First-principles data

Ir3Ni surface alloy on Ir(111), confined to the top layer / PBEsol (remark: the added element's arrangement is assumed) / εd (surface-layer Ir, EF = 0): -2.12 eV / εd (surface-layer Ni, EF = 0): -1.50 eV